First-principles data

With hybrid DFT (HSE06), we obtain for luzonite Ga₃AlAs₄ a computed minimum direct band gap of 1.74 eV. As measured, Ga0.75Al0.25As (alloy, F-43m) has a band gap of 1.81 eV (film, 300 K, direct, reflectivity).